First-principles data

| crystal | space group | method | colour CIELAB (L*) | colour CIELAB (a*) | colour CIELAB (b*) | colour CIELAB (C*) |
|---|---|---|---|---|---|---|
| K6HgO2 | P-31m | r2SCAN+rVV10 | 49 | 4 | 16 | 16 |